Calculated properties

We ran r²SCAN+U on orthorhombic CaNiVO₉P₂ (No. 62) and found that its field gradient Vzz (Ca) is -1.98 ×10²¹ V/m², its field gradient's asymmetry (Ca) is 0.95, its quadrupole coupling size (Ca) is 1.96 MHz, its highest NQR line (Ca) is 0.379 MHz, its field gradient Vzz (Ni) is 5.24 ×10²¹ V/m² and its field gradient's asymmetry (Ni) is 0.13.
When monoclinic SrCsPSe₄ (No. 11) is calculated with r²SCAN+rVV10, the field gradient Vzz (Cs) is 5.98 ×10²¹ V/m², the field gradient's asymmetry (Cs) is 0.96, the quadrupole coupling size (Cs) is 0.496 MHz, the highest NQR line (Cs) is 0.096 MHz, the field gradient Vzz (Sr) is -3.31 ×10²¹ V/m² and the field gradient's asymmetry (Sr) is 0.62.
We ran r²SCAN+rVV10 on tetragonal ZnHg₃Se₄ (No. 121) and found that its field gradient Vzz (Zn) is 0.00 ×10²¹ V/m², its field gradient Vzz (Se) is -2.85 ×10²¹ V/m² and its field gradient's asymmetry (Se) is 0.26.
We ran DFT (r2SCAN) on tetragonal Sn₄AlZn₃Sr₂ (No. 115) and found that its field gradient Vzz (Sr) is 1.29 ×10²¹ V/m², its field gradient's asymmetry (Sr) is 0.17, its quadrupole coupling size (Sr) is 9.53 MHz, its highest NQR line (Sr) is 1.59 MHz, its field gradient Vzz (Al) is -1.42 ×10²¹ V/m² and its field gradient's asymmetry (Al) is 0.00.